Calculated properties

WCl6 on hydroxylated monoclinic HfO2(-111) with 2.3 terminal and 2.3 bridging OH per nm² (coverage 0.76 per nm², intact) was studied in r²SCAN+rVV10 (remark: at best metastable, as a reacted form is lower in r2SCAN+rVV10; a bond of the surface opens), where its shortest bond from adsorbate Cl to surface Hf equals 2.58 Å, its shortest bond from adsorbate W to surface O equals 1.85 Å, its shortest hydrogen bond (O-H···Cl, from the surface's H to the acceptor) equals 2.33 Å and its largest change in W-Cl bond length on adsorption equals 0.293 Å.